Simulation summary

r2SCAN+rVV10 gives PSF3 [P21/c] a m_e* along b of 0.52 m0, a m_e* at 4° from [101] of 0.59 m0 and a m_e* at 3° from [101̄] of 0.68 m0. r2SCAN shifted to the HSE06 gap gives KLi4NbO5 [P-1] a refractive index n for 589 nm light polarised at 33° to the c axis of 1.84, a n (λ = 589 nm, E at 57° to b) of 1.87 and a n(589 nm) at 15° from the a axis of 1.89. r2SCAN+rVV10 predicts that C4H11ClSi [Pna21] has a centre of gravity of the occupied Cl 3p states with respect to the top of the valence band of -1.82 eV. DFT-r2SCAN gives monoclinic Sc₆P₂TeSe₃ [C2/m, no. 12] a heat of formation of -1.74 eV/atom. r2SCAN+U predicts that monoclinic NiScF₅ [C2/c, no. 15] has a maximum integrated spin magnetization within an atomic sphere of 1.75 Bohr magnetons, an average spin splitting within 1 eV below the valence band maximum of 0.016 eV, a mean spin splitting ⟨ΔE_s⟩ of the empty bands (lowest 1 eV) of 0.006 eV and an energy difference E_non-AM − E_AM between the most stable non-altermagnetic and altermagnetic orders of 0.0 meV per magnetic atom. r2SCAN shifted to the HSE06 gap gives orthorhombic Y(SeO₃)Br [Pnma, no. 62] a direct-transition absorption onset at α = 1 × 10⁴ cm⁻¹ of 5.56 eV, a calculated absorption threshold measured from the band-gap energy of 0.05 eV, a direct-transition absorption onset at α = 10 × 10⁴ cm⁻¹ of 5.61 eV, an α_dir(589 nm) of 0.00 per μm and an ideal solar conversion efficiency of a 0.5 micron thick PV cell without phonon-assisted absorption of 0.0 %. DFT-r2SCAN predicts that RuPd4 [I4/m] (remark: With all its spins parallel, the crystal lies 14 meV per spin above this order in r2SCAN, which is far less than in the model. So its spins don't follow the model, and none of these values can be relied on) has an average ruthenium spin moment with its induced spin polarisation included of 3.19 Bohr magnetons. DFT-r2SCAN predicts that rhombohedral W₂Mo₅ [R3̄m, no. 166] has an average imaginary part of the interband relative permittivity (800–2500 nm) of 21. DFT-r2SCAN gives monoclinic Sc₃Ga₃Al [C2/m, no. 12] a logarithmic derivative of the magnetic moment with respect to volume of 0.73 and a bulk modulus B of 86.3 GPa. DFT-r2SCAN gives orthorhombic Ca₃PdP₂ [Pnma, no. 62] a mean Bader charge on calcium atoms of 1.39 e, a mean Bader charge on palladium atoms of -0.77 e and a mean Bader charge on phosphorus atoms of -1.71 e. r2SCAN+U shifted to the HSE06 gap predicts that CrTa2O5N [Pmn21] has a direct-transition absorption onset at α = 1 × 10⁴ cm⁻¹ of 3.55 eV, a calculated absorption threshold measured from the band-gap energy of 0.35 eV, a direct-transition absorption onset at α = 10 × 10⁴ cm⁻¹ of 4.04 eV, an α_dir(589 nm) of 0.00 per μm and an ideal solar conversion efficiency of a 0.5 micron thick PV cell without phonon-assisted absorption of 1.2 %. DFT-HSE06 predicts that rhombohedral RbCeZn₂Cl₈ [R3̄, no. 148] has a maximum magnitude of the atomic-sphere moment μ(Ce) of 0.98 Bohr magnetons.